First-principles data

Formula	Symmetry	Case	Method	Remark	Result
BaPtPd2	C2/m	neutral N_i center, 36-atom cell	r2SCAN+rVV10	-	DOS within ~0.4 eV of EF 0.572 states/eV per atom
Hf3CSb	Cmcm	-	rMS-RPBEl	-	DOS within ~0.4 eV of EF 0.406 states/eV per atom
IrCuB	Fdd2	neutral Ir_B center, 24-atom cell	PBEsol	-	DOS within ~0.4 eV of EF 0.431 states/eV per atom
Ru5Sn7	I4mm	-	LDA	doubtful: the average over energy may be far from the value at the Fermi level itself, and can even change the other way	DOS within ~0.4 eV of EF 0.725 states/eV per atom
Pd5Au2Ag	Pbam	Li_Ag center, 1 in 4	HSE06	-	DOS within ~0.4 eV of EF 0.560 states/eV per atom
Zr2CoZn	P4/mmm	neutral Co vacancy, 32-atom cell	r²SCAN	-	DOS within ~0.4 eV of EF 0.717 states/eV per atom; spin polarisation of the electronic states near the Fermi level 5.71 %; net μ_spin per cell 0.981 Bohr magnetons; highest spin magnetic moment among all atomic sites 1.604 Bohr magnetons
Ir7In	Fm-3m	neutral v_In center, 32-atom cell	LDA	doubtful	DOS within ~0.4 eV of EF 0.857 states/eV per atom
CaLa2Pt2	P4/mbm	neutral Pt_i center, 30-atom cell	OFR2	-	DOS within ~0.4 eV of EF 0.759 states/eV per atom
In7Sn5	Pmm2	Al_Sn center (next to 6 In and 6 Sn), 10% Al	r²SCAN	doubtful	DOS within ~0.4 eV of EF 0.408 states/eV per atom
Ca6Ag16N	Im-3m	neutral v_Ag center (12-fold site), 46-atom cell	HSE06	-	DOS within ~0.4 eV of EF 0.318 states/eV per atom
Hf4PdGa	P4/mcc	Cd_Pd center, 1 in 4	HSE06	-	DOS within ~0.4 eV of EF 0.800 states/eV per atom
LaIr2Ga2	P4/nmm	neutral Ir_La center, 30-atom cell	r²SCAN	-	DOS within ~0.4 eV of EF 0.494 states/eV per atom
ScHf5N5	P-1	O_N center (site 2 of 3), 1 in 15	PBEsol	-	DOS within ~0.4 eV of EF 0.330 states/eV per atom
Ca2Pt3PdAl4	P-4m2	Ag_Pt center (4-fold site), 1 in 12	PBEsol	-	DOS within ~0.4 eV of EF 0.508 states/eV per atom
W4PtCuAl10	I4/mmm	Fe_Al center (next to 8 Al and 4 W), 10% Fe	r²SCAN	-	DOS within ~0.4 eV of EF 0.432 states/eV per atom; spin polarisation of the electronic states near the Fermi level -9.39 %; net μ_spin per cell 4.769 Bohr magnetons; highest spin magnetic moment among all atomic sites 3.116 Bohr magnetons
SrRhCoSi2	I-4m2	Ge_Si center, 1 in 10	r2SCAN+rVV10	-	DOS within ~0.4 eV of EF 0.385 states/eV per atom
Mg2NiAl3	P63/mmc	neutral Mg vacancy, 36-atom cell	r²SCAN	-	DOS within ~0.4 eV of EF 0.312 states/eV per atom
WVS2Se2	P3m1	-	r2SCAN+D3(BJ)	-	DOS within ~0.4 eV of EF 0.204 states/eV per atom; spin polarisation of the electronic states near the Fermi level -33.69 %; highest spin magnetic moment among all atomic sites 0.991 Bohr magnetons
PdZn8	I4/mmm	-	WC	-	DOS within ~0.4 eV of EF 0.257 states/eV per atom
Ti2Rh2CoCuAl2	P-4m2	Ni_Co center, 1 in 4	PBEsol	-	DOS within ~0.4 eV of EF 0.685 states/eV per atom; highest spin magnetic moment among all atomic sites 0.990 Bohr magnetons
HfMo2N3	P6322	-	r²SCAN	-	DOS within ~0.4 eV of EF 0.400 states/eV per atom
Sn3Ge5	Pmm2	-	r²SCAN	-	DOS within ~0.4 eV of EF 0.060 states/eV per atom
Ca4Cu	Pm-3m	neutral v_Ca center (12-fold site), 40-atom cell	r²SCAN	-	DOS within ~0.4 eV of EF 0.948 states/eV per atom
CsNpCuS3	Cmcm	-	HSE06	-	DOS within ~0.4 eV of EF 0.000 states/eV per atom; highest spin magnetic moment among all atomic sites 2.913 Bohr magnetons